| compound | case | theory | remark | result |
|---|---|---|---|---|
| amorphous InGaZnO₄ quenched at 3 K/ps | O atom (bonded to 1 Ga and 3 Zn; 3.05 Å from the defect) at an O vacancy holding one H (charge +1; as H on metal; the missing O was bonded to 2 In and 1 Zn; nearest metals Zn at 1.8 Å, In at 2.1 Å, In at 2.1 Å, Ga at 3.3 Å and Zn at 3.5 Å) | DFT (r2SCAN) | not checked against measurements; a learned potential made the glass; without the cell's charged background, about 0.2 eV higher per unit of positive charge; with the core hole its sign may differ | initial-state ΔBE(O 1s) vs. the O mean in the defect-free film 0.45 eV; initial-state O 1s core-level shift (CLS) from the same atom's binding energy in the pristine structure 0.25 eV |
| α-cristobalite SiO₂(101) surface with 4.9 single silanol groups per nm² | band of the symmetric Hf-O stretch of O bonded to two Hf (mixed with the skeletal bend at Hf bonded to three Cl and two O; one mode per cell) at the reacting site after the step Hf-O-H* + HfCl4 → Hf-O-HfCl3* + HCl (earlier: HfCl4 binds at O-H and loses Cl as HCl, then H2O replaces the grafted group's Cl with OH, releasing HCl (three times)), 1.6 nm² supercell | rev-vdW-DF2 | the product may have lower forms | avg. bond length (stretching bonds) 1.964 angstrom |